DFT (PBEsol) predicts that ferroelectric orthorhombic hafnium oxide has a total energy relative to the CaF₂-type structure of -52.59 meV atom⁻¹.